Calculated properties

LAK on r2SCAN geometries predicts that an O atom (bonded to 3 Ga; 2.60 Å from the defect) at an O vacancy (charge +2; the missing O was bonded to 3 Ga and 1 Zn; nearest metals Zn at 2.3 Å, Ga at 2.4 Å, Ga at 2.5 Å, Ga at 2.6 Å and Ga at 3.2 Å) in a-GaZnO (Ga:Zn = 5:1) (remark: such values missed their lab check; a learned potential made the glass; includes a lasting rearrangement of the glass) has a nuclear quadrupole coupling constant C_Q of ¹⁷O of 5.80 MHz.
r2SCAN on r2SCAN+rVV10 geometries predicts that a surface N atom (bonded to H and 2 Si; 0.3 Å below the adsorbate-free surface's top heavy atom) beside reacted H2 (split into H (on N) and H (on Si)) on clean (0001) surface of β-Si3N4 (areal coverage of 0.67 per square nanometer) (remark: the surface is metastable, as it has a lower form; other products may be lower) has a ground-state q_Bader(N) of -1.96 e and a Bader charge of N with the core hole (hole charge included) of -1.56 e.
DFT-HSE06 predicts that an O vacancy with added S near the interface of amorphous SiO2 on amorphous InGaZnO4 (0.8 Å into the amorphous InGaZnO4 from interface 1) (remark: one site in one model; the passivant doesn't stay bonded at the defect; its depth differs with its charge) has a net spin moment of the cell at charge +5 of 1 μB, a nearest-neighbour distance of the S atom (S–O), q = +5 of 1.506 Å, an IAO charge on the sulfur atom (q = +5) of 1.25 e and a Hirshfeld spin population of the most spin-polarized atom, S, charge state +5 of 0.58 μB.
DFT-HSE06 gives migration of the F_O–V_O pair in rhombohedral LaAlO3 (path: the lowest for long-range travel, charge +3) (remark: rough, as the host's stress is far from linear; the pair may not be bound; a rival form or path lies close; an unconfirmed saddle; not checked against measurements) a migration volume ΔVm = ∂Em/∂P of 4.9 Å^3, a strain derivative of the migration barrier for biaxial strain in the (001) plane (tensile positive) of -80 meV/%, a smallest signed change in migration barrier per unit tensile strain over all orientations, uniaxial stress along [100] of -44 meV/% and a maximum strain derivative of the migration barrier over orientations, uniaxial stress along [100] (tensile strain positive) of 7 meV/%.